crystal & theory & shortest distance across [Å] & interface dipole [eV] \\
\hline
monoclinic HgCdO₂ (111̄) with a rhombohedral Pd₂₀Te₇ (011̄2) overlayer & r2SCAN+rVV10 & 2.19 & 0.17 \\